| Compound | Symmetry | Method | Volume [Å³ per atom] |
|---|---|---|---|
| 1T-SiTe2 | No. 164 | rev-vdW-DF2 | 27.7 |